Q: What does DFT-PBEsol give for TaTi3Si3Ge (space group Pm)?
A: The density of states within about 0.2 eV of the Fermi level is 0.471 states/eV per atom.

Q: What does DFT-PBEsol give for K2AgVTe4 (space group Fddd)?
A: The density is 4.766 g/cm³, the mean distance to the nearest neighbour is 2.792 Å, the lattice constant a is 6.175 Å, the lattice constant b is 13.76 Å, the lattice constant c is 24.52 Å and the mean distance from the Te site to its 2 nearest neighbours is 2.622 Å.

Q: What does DFT-PBEsol give for Gd2SiMoO8 (space group I-4)?
A: The net moment is 1.17 μB per atom.

Q: What does rev-vdW-DF2 give for orthorhombic GeS ((100) plane strained biaxially by -1%)?
A: The mean electron mass is 0.25 electron masses.